Crystal  Space group  Method  E above hull [meV atom⁻¹]  Atomization energy per atom [eV per atom]  Theoretical density [g/cm3]
Ba5(BO3)3Br  C2221  r²SCAN  0.0  6.10  4.96